AM05 predicts that Ag2Au6Al (space group Immm) (remark: doubtful: it includes the strain energy of another functional's geometry) has a formation energy referenced to the I4/mmm phases of Ag8Al and Au8Al of -36.03 meV/atom.